SevenNet-0 (machine-learned potential) gives CrMoV2 (P4/mmm) (remark: without LO-TO splitting) a highest zone-center phonon frequency of 235 cm-1. r2SCAN meta-GGA predicts that a (11-20) slab of BaCu2Si2Sr (P-3m1) (4.1 Å slab) has a work function of 2.80 eV.